DFT results

Q: What does SevenNet-l3i5 (machine-learned potential) give for tetragonal NaAl<sub>2</sub>NbO<sub>6</sub> (P4mm) (remark: without LO-TO splitting)?
A: The highest phonon wavenumber at q = 0 (without LO–TO splitting) is 880 cm-1.

Q: What does MACE-MPA-0 (machine-learned potential) give for monoclinic Co<sub>2</sub>Au<sub>2</sub>In<sub>3</sub>Al<sub>3</sub> (Pm) (remark: without LO-TO splitting)?
A: The highest phonon wavenumber at q = 0 (without LO–TO splitting) is 300 cm-1.

Task: estimate the MACE-MPA-0 (machine-learned potential) result for InGaSeTe (Ima2) (remark: without LO-TO splitting).
Answer: highest phonon wavenumber at q = 0 (without LO–TO splitting) 238 cm-1

Q: What does MACE-MPA-0 (machine-learned potential) give for a 2D sheet of GeSe (remark: doubtful: it relaxed to a cell whose proportions differ from the given one's by over 8%; without LO-TO splitting)?
A: The highest phonon wavenumber at q = 0 (without LO–TO splitting) is 222 cm-1.

Task: estimate the PET-OMat-S (machine-learned potential) result for rhombohedral Cs<sub>4</sub>HfPbCl<sub>12</sub> (R-3m) (remark: without LO-TO splitting).
Answer: highest phonon wavenumber at q = 0 (without LO–TO splitting) 313 cm-1

Task: estimate the DFT (PBE) result for cubic Li<sub>3</sub>Ga (Fm-3m) (remark: without LO-TO splitting).
Answer: highest phonon wavenumber at q = 0 (without LO–TO splitting) 374 cm-1

Task: estimate the DFT (r2SCAN) result for hexagonal ScAlN<sub>2</sub> (P-6m2) (in the unit cell of InAlN<sub>2</sub>) (remark: without LO-TO splitting).
Answer: highest phonon wavenumber at q = 0 (without LO–TO splitting) 633 cm-1

Task: estimate the PET-OMat-S (machine-learned potential) result for Cu6GaBi (Pmm2) (remark: without LO-TO splitting).
Answer: highest phonon wavenumber at q = 0 (without LO–TO splitting) 225 cm-1

Q: What does Stillinger-Weber (force field) give for rhombohedral Cd<sub>7</sub>Se<sub>2</sub>Te<sub>5</sub> (R3m) (remark: without LO-TO splitting)?
A: The highest phonon wavenumber at q = 0 (without LO–TO splitting) is 236 cm-1.

Task: estimate the DFT (PBE) result for trigonal CdZn<sub>2</sub>Te<sub>3</sub> (P3m1) (remark: without LO-TO splitting).
Answer: highest phonon wavenumber at q = 0 (without LO–TO splitting) 176 cm-1

Task: estimate the PET-OMat-S (machine-learned potential) result for rhombohedral In<sub>3</sub>V<sub>2</sub>As<sub>3</sub> (R32) (remark: without LO-TO splitting).
Answer: highest phonon wavenumber at q = 0 (without LO–TO splitting) 213 cm-1

Task: estimate the DFT (PBEsol) result for tetragonal CsTlF<sub>2</sub> (P4/mmm) (remark: without LO-TO splitting).
Answer: highest phonon wavenumber at q = 0 (without LO–TO splitting) 192 cm-1